- Hg4SiGe3 (R3m), on the lattice of Sn4SiGe3: PBEsol density of states within about 0.2 eV of the Fermi level 0.349 states/eV per atom
- epsilon-Bi$_2$O$_3$ (Pccn), biaxially strained by +3% in the (100) plane, cell otherwise fixed: PBEsol (remark: without LO-TO splitting) top optical phonon 580 cm⁻¹